{"formula": "3-hexyne adsorbed on amorphous SiO2 with 4.1 F per nm²", "case": "coverage 0.69 per nm², intact", "xc": "RPBE-D3//r2SCAN+rVV10", "remark": "not checked against measurements; one small patch, and a learned potential made the glass; the surface is metastable, as it has a lower form", "adsorption energy (negative if bound) [eV]": -0.58}
{"formula": "InGaZnO4 (amorphous, low density, 5.24 g/cm³)", "case": "Zn atom (neighbours O at 1.85, 1.85 and 2.06 Å; nearest metal Zn at 3.15 Å; 3.97 Å from the defect) at interstitial H (charge +1; as a hydroxyl; nearest metals Zn at 2.7 Å, Zn at 2.7 Å, Zn at 2.7 Å, Zn at 3.5 Å and In at 3.8 Å)", "xc": "LAK ΔSCF on r2SCAN geometries", "remark": "not checked against measurements; a learned potential made the glass; without the cell's charged background, about 0.2 eV higher per unit of positive charge", "core-level Zn 2p binding-energy shift (relative to its element's mean in the defect-free film) [eV]": 0.33}
{"formula": "aqueous oxidation of the Si-C bond of Si(OH)3-CH3 (a cluster model of a low-k organosilicate) by HO2⁻", "case": "3 extra explicit H2O, [etchant] = 1 M, multistep oxidation pathway", "xc": "ωB97M-V/SMD//B3LYP-D4", "remark": "this method missed its lab check; probably too high, as this functional overestimates saddles with a long O-O bond", "gas-phase electronic part of the Gibbs energy barrier at 25 °C [kJ/mol]": 111.5, "continuum solvation part of the Gibbs energy barrier at 25 °C [kJ/mol]": 9.4, "zero-point part of the Gibbs energy barrier at 25 °C [kJ/mol]": -0.1, "thermal enthalpy part of the Gibbs energy barrier at 25 °C [kJ/mol]": -3.5, "entropic (-TΔS) part of the Gibbs energy barrier at 25 °C [kJ/mol]": 10.8}
{"formula": "the gas-phase dissociative electron attachment e⁻ + AgCl(PMe3) → Ag(PMe3) + Cl⁻", "xc": "r2SCAN-D4//ωB97X-D3(BJ)", "remark": "not checked against measurements", "thermochemical threshold energy at 0 K [eV]": 1.01}
{"formula": "BN on Si-terminated TaSi2(10-12)", "xc": "RPBE//rev-vdW-DF2", "remark": "the same calculation in rev-vdW-DF2 missed its lab check", "formation energy (against BH3(g), NH3(g) and H2(g)) [eV]": -0.72}
{"formula": "amorphous HfO2 surface bearing 6.7 OH groups per nm²", "case": "reaction [C4H10O3P]H* + Hf(OtBu)4 → [C4H10O3P]Hf(OtBu)3* + tBuOH (Hf(OtBu)4 = tetrakis(tert-butoxo)hafnium) at a full inhibitor layer of butylphosphonic acid (bound by BuPO3H2 + OH* → PC4H10O3* + H2O; 3.3 per nm²), at a gas pressure of 10 Pa, in a 1.19 nm² simulation cell", "xc": "transition-state theory on optB88-vdW//r2SCAN+rVV10", "remark": "not checked against measurements; crowded by its periodic images; one patch of a glass that a learned potential made; with estimated vibrations", "Arrhenius activation energy of the reaction from the adsorbed state (250 °C) [eV]": 1.41, "log10 of the rate constant of the reaction from the adsorbed state in s⁻¹ (250 °C)": -3.2}
{"formula": "cubic niobium", "sg": "Im-3m", "case": "C bound to a monovacancy, C coordinated by 6 Nb, vacancy formation energy included, C referenced to diamond", "xc": "RPBE on rescaled r2SCAN geometries", "remark": "not checked against measurements", "solution energy (without zero-point energy) [eV]": 1.38}
{"formula": "reaction Co(CH2CHCH2)(CO)3* → Co(CH2CHCH2)(CO)2* + CO* on Co/Si-terminated CoSi(100) precovered with 3.8 CO per nm²", "case": "simulation cell of 1.56 nm² in the surface plane", "xc": "RPBE//rev-vdW-DF2", "remark": "the barrier may be too high, as the path starts above the reactants' lowest state; an earlier saddle may be higher; the clean surface's value is doubtful; the clean surface's cell may differ in width", "energy of the transition state less that on the clean surface, both relative to the gas [eV]": 0.28}
{"formula": "Mo(110) (clean surface)", "case": "Cl atom (bonded to Al, and to 2 Mo of the surface) of intact adsorbed AlCl3, coverage 0.89 × 10¹⁴ cm⁻²", "xc": "r2SCAN ΔSCF on r2SCAN+rVV10 geometries", "remark": "its lab check passed, but had no case like this; at best metastable, as a reacted form is lower", "core-level Cl 2p3/2 binding energy (from the Fermi level, calibrated to one measured line) [eV]": 199.32}
{"formula": "single Ga interstitial in a-C:H with 36% H content", "case": "in charge state +1, EF = (E_VBM + E_CBM)/2, averaged over the most favourable site per cell", "xc": "r²SCAN", "remark": "not checked against measurements; the glass is a bond-switching model; the glass settled further in some cells", "solution energy (against bulk Ga) [eV]": 2.73, "solution energy (against a free Ga atom) [eV]": -0.11}
{"formula": "FeB-type hafnium monosilicide", "xc": "rev-vdW-DF2", "shortest Hf-Hf distance [Å]": 3.337, "shortest Hf-Si distance [Å]": 2.695, "shortest Si-Si distance [Å]": 2.473}
{"formula": "clean Si0.75Ge0.25(001)-2×1, strained to the lattice of Si (−1.0%)", "case": "reaction SiH4(g) → SiH3* + H* (dissociative adsorption) at the two atoms of one dimer (bare Ge and bare Ge), 2.36 nm² cell", "xc": "r2SCAN+rVV10", "remark": "not checked against measurements; one random arrangement of the alloy", "adsorption energy before reaction (negative if bound) [eV]": -0.39, "reaction energy (from the separated reactants to the product) [eV]": -1.59}
{"formula": "reaction Ru(EtCp)2* → Ru(EtCp)* + (EtCp)* on Ru(0001) precovered with 5.0 O per nm²", "case": "simulation cell of 1.59 nm² in the surface plane", "xc": "rev-vdW-DF2", "remark": "this method missed its lab check on clean surfaces' barriers; a lower path, on which other bonds change too, may exist; the path may rise further; only an estimate, as no saddle converged", "activation barrier from the adsorbed reactant [eV]": 1.75}
{"formula": "reaction RhF6* + Si* → RhF5* + SiF* on Si-terminated MnP-type RhSi(011) (axes b < a < c)", "xc": "r2SCAN+rVV10//rev-vdW-DF2", "remark": "the same calculation in rev-vdW-DF2 missed its lab check; the path may rise further; a lower minimum lies just before the saddle; only an estimate, as no saddle converged; the top lies below the separated reactants or products", "activation barrier from the separately adsorbed reactants [eV]": -0.04}
{"formula": "the reaction CH2N* → HCN* + H* on Ni/Si-terminated NiSi(111)", "xc": "harmonic transition-state theory on rev-vdW-DF2", "remark": "this method missed its lab check on barriers", "log10 of the forward rate constant in s⁻¹ (200 °C)": -0.1, "log10 of the forward rate constant in s⁻¹ (300 °C)": 2.3, "log10 of the forward rate constant in s⁻¹ (400 °C)": 3.9, "log10 of the backward rate constant in s⁻¹ (300 °C, per site at unit coverages)": 0.7}
{"formula": "B at the Σ5 (310)[001] symmetric tilt grain boundary in fcc Rh", "case": "one solute atom per 0.91 nm²", "xc": "r²SCAN", "remark": "not checked against measurements", "free-surface segregation energy from an interstitial site in bulk Rh (negative if bound) (solute left where the cleavage finds it) [eV]": -1.06}
{"formula": "freestanding Hf0.5Zr0.5O2 membrane with (011) faces and 8 cation layers, derived from the polar oIII polymorph (Pca2_1)", "case": "4 H2O adsorbed for every 37 Å² of each face, alternately stacked Hf and Zr planes, polar direction parallel to c", "xc": "PBEsol on r2SCAN+rVV10 geometries", "remark": "not checked against measurements", "energy of the crystal that it was cut from relative to the bulk monoclinic (P21/c) phase [meV per cation]": 55.2}
{"formula": "one palladium atom incorporated on the ruthenium sublattice of RuAl at 4.3 Å below the aluminum-terminated (100) face", "xc": "rev-vdW-DF2", "height of Pd above the clean surface's top atoms [Å]": -4.29, "displacement of Pd from the lattice site [Å]": 0.01, "distance from Pd to the nearest Al [Å]": 2.64, "distance from Pd to the nearest Ru [Å]": 2.97, "Bader charge of Pd [e]": -1.50, "largest displacement of a host atom [Å]": 0.06}
{"formula": "hexagonal YAuIn", "sg": "P-62m", "case": "structure optimized with r2SCAN", "xc": "r2SCAN with spin–orbit coupling", "ballistic conductance per area (across the (0001) plane) [×10¹⁵ S/m²]": 0.495, "ballistic conductance per area (across the (10-10) plane) [×10¹⁵ S/m²]": 0.133, "ballistic conductance per area (across the (11-20) plane) [×10¹⁵ S/m²]": 0.129, "ballistic conductance per area (across the (10-11) plane) [×10¹⁵ S/m²]": 0.439}
{"formula": "3-atom Ag cluster on clean beta-phase Si3N4(0001)", "case": "lowest-energy flat-lying configuration", "xc": "r2SCAN+rVV10", "remark": "the surface is metastable, as it has a lower form; the flat form isn't level", "shortest Ag-Ag distance within the cluster [Å]": 2.80, "shortest distance to a surface N atom [Å]": 2.26, "net Bader charge on the cluster [e]": 0.73, "net Hirshfeld spin moment on the cluster [μB]": 0.3, "adhesion energy against the free cluster frozen in this shape (positive if bound) [eV]": 5.88}
{"formula": "hydrogen-terminated silicon (100) (2×1, one hydrogen per dimer atom) compared to amorphous SiO2 with 4.1 OH groups per square nanometer", "case": "initial uptake of tricarbonyl(trimethylenemethane)ruthenium after the inhibitor (dimethylamino)trimethylsilane (100 Pa; a layer with a one-molecule gap in each cell wherever it stays), 10 Pa precursor partial pressure", "xc": "transition-state theory on rev-vdW-DF2//r2SCAN+rVV10 (no better than guessing on published processes)", "remark": "this method missed its lab check on sticking probabilities; first steps on ideal surfaces, not a film's selectivity; one patch of a glass that a learned potential made; the reference surface relaxed to a lower form; the slab has a lower form; this approach missed its lab check on selectivity; uptake on H-terminated Si is rough; uptake on SiO2 is rough", "log10 of the uptake rate on H-terminated Si over that on SiO2 (150 °C)": 2.6}
{"formula": "SiH2Cl on Si-terminated C54 TiSi2(111) with preadsorbed CH3CH(CH3)O (4.4 nm⁻²)", "case": "simulation cell of 1.36 nm² in the surface plane", "xc": "RPBE//rev-vdW-DF2", "remark": "the same calculation in rev-vdW-DF2 missed its lab check on clean surfaces; the surface itself rearranges; the layer has a lower arrangement that the search missed; the search may have missed a lower arrangement of the layer", "formation energy (against SiH4(g), HCl(g) and H2(g)) [eV]": 1.16, "change in adsorption energy from the clean surface (positive if weaker) [eV]": 1.84}
{"formula": "Si(110) surface with each topmost Si atom bonded to one H atom", "case": "etch step (*Si)(*SiH)SiCl2 + HCl(g) → (*SiH)SiCl3 + *SiH (HCl breaking the Si-Si back bond; once the site has reacted with 1 HCl), periodic slab with a lateral area of 1.25 nm²", "xc": "HSE06-D3(BJ)//r2SCAN+rVV10 with a ωB97M-V cluster correction", "remark": "r2SCAN+rVV10 missed its lab check on barriers", "activation barrier (from the adsorbed state) [eV]": 1.92, "transition-state energy (relative to the separated reactants) [eV]": 1.70, "reverse barrier [eV]": 3.70}
{"formula": "neutral Nb atom interacting with a neutral Cs atom in vacuum", "case": "lowest state found, referenced to the free atoms", "xc": "scalar-relativistic CCSD(T)", "remark": "not checked against measurements; less sure, as one determinant describes the pair poorly", "interaction energy (2 Å apart) [eV]": 5.087, "interaction energy (2.2 Å apart) [eV]": 1.876, "interaction energy (2.4 Å apart) [eV]": 0.500, "interaction energy (2.8 Å apart) [eV]": -0.543}